Q: What does DFT (PBEsol) give for CsRbAl2As2O7 [Imm2] (remark: doubtful)?
A: The hole effective mass mh* harmonically averaged over directions is 2.913 m_e.

Task: estimate the DFT (PBE) result for CsK3Se6 [Cm].
Answer: hole effective mass mh* harmonically averaged over directions 1.941 m_e, GH 7.03 GPa, isotropic Young's modulus in the Voigt–Reuss–Hill (VRH) scheme 17.80 GPa, maximum zone-centre vibrational frequency of the computational cell 240.9 cm-1, alloy formation enthalpy from the Cmc21 parent compounds Cs2Se3 and K2Se3 4.956 meV/atom and ν_VRH 0.266

Task: estimate the DFT-LDA result for YInAlGaO6 [R3].
Answer: hole effective mass mh* harmonically averaged over directions 2.101 m_e

Q: What does revPBE+D3(BJ) give for a 2D sheet of beta-gallium monosulfide [P63/mmc] (1 ML) (remark: doubtful)?
A: The hole effective mass mh* harmonically averaged over directions is 4.009 m_e.

Task: estimate the PBEsol+U result for Sr2Pb2ZrSnTi2O12 [I4mm] (remark: doubtful).
Answer: hole effective mass mh* harmonically averaged over directions 1.539 m_e

Q: What does GLLB-SC give for a sheet of WSSe [P-3m1] (2 layers)?
A: The hole effective mass mh* harmonically averaged over directions is 0.736 m_e.

Q: What does DFT (PBEsol) give for Al4AsP3 [P-43m]?
A: The hole effective mass mh* harmonically averaged over directions is 0.324 m_e, the GH is 44.17 GPa, the isotropic Young's modulus in the Voigt–Reuss–Hill (VRH) scheme is 112.6 GPa, the maximum zone-centre vibrational frequency of the computational cell is 423.1 cm-1, the alloy formation enthalpy from the F-43m parent compounds AlAs and AlP is 5.261 meV/atom and the ν_VRH is 0.274.

Task: estimate the DFT-LDA result for ordered AlP0.25As0.75 [Pmm2] (remark: doubtful).
Answer: hole effective mass mh* harmonically averaged over directions 0.243 m_e

Q: What does r2SCAN+rVV10 give for ordered SnGe0.5Si1.5N4 [Pm] (remark: doubtful)?
A: The hole effective mass mh* harmonically averaged over directions is 2.090 m_e.

Q: What does DFT (PBE) give for a 2D sheet of BiSb3S2Te4 (remark: doubtful)?
A: The hole effective mass mh* harmonically averaged over directions is 0.501 m_e.

Task: estimate the DFT (PBE) result for CsRbPtCl6 [F-43m].
Answer: hole effective mass mh* harmonically averaged over directions 3.384 m_e, GH 5.36 GPa, isotropic Young's modulus in the Voigt–Reuss–Hill (VRH) scheme 13.63 GPa, maximum zone-centre vibrational frequency of the computational cell 319.4 cm-1, alloy formation enthalpy from the Fm-3m parent compounds Rb2PtCl6 and Cs2PtCl6 2.463 meV/atom and ν_VRH 0.271

Task: estimate the r2SCAN+rVV10 result for GeBiSbTe4 [Pm] (remark: doubtful: the gap is so narrow that the bands may be inverted).
Answer: hole effective mass mh* harmonically averaged over directions 0.314 m_e

Task: estimate the DFT (r2SCAN) result for Ag2Ti3TeP6O24 [R3] (remark: doubtful).
Answer: hole effective mass mh* harmonically averaged over directions 4.277 m_e

Task: estimate the DFT (r2SCAN) result for ScBi2AlO6 [R3].
Answer: hole effective mass mh* harmonically averaged over directions 1.637 m_e

Task: estimate the DFT (PBE) result for Al3InBP5 [Cm] (remark: doubtful).
Answer: hole effective mass mh* harmonically averaged over directions 0.318 m_e

Task: estimate the DFT (PBE) result for SnC3Si8 [Cm].
Answer: hole effective mass mh* harmonically averaged over directions 0.329 m_e

Task: estimate the DFT (PBEsol) result for ordered CaZr0.5Ti0.5O3 [I4/m] (remark: doubtful).
Answer: hole effective mass mh* harmonically averaged over directions 0.722 m_e

Task: estimate the DFT-LDA result for a 2D sheet of diantimony tritelluride [R-3m] (1 ML).
Answer: hole effective mass mh* harmonically averaged over directions 0.207 m_e

Task: estimate the DFT (r2SCAN) result for MgZnCdO3 [Cm] (remark: doubtful).
Answer: hole effective mass mh* harmonically averaged over directions 0.680 m_e

Task: estimate the optB88-vdW result for a 2D sheet of ordered WS0.5Se1.5 [Pmc21] (2-layer).
Answer: hole effective mass mh* harmonically averaged over directions 1.215 m_e

Q: What does DFT (PBEsol) give for ordered MgSn0.25Si0.25Ge0.5O3 [P1] (remark: doubtful)?
A: The hole effective mass mh* harmonically averaged over directions is 4.118 m_e.

Task: estimate the DFT (r2SCAN) result for ordered Mg0.5Zn0.5In0.5Al1.5O4 [Cm] (remark: doubtful).
Answer: hole effective mass mh* harmonically averaged over directions 4.278 m_e

Q: What does DFT (PBE) give for Zn4S2SeTe [Cm]?
A: The hole effective mass mh* harmonically averaged over directions is 0.270 m_e.

Q: What does DFT (PBE) give for ordered Na0.125Li0.875F [Fm-3m] (remark: doubtful)?
A: The hole effective mass mh* harmonically averaged over directions is 2.510 m_e.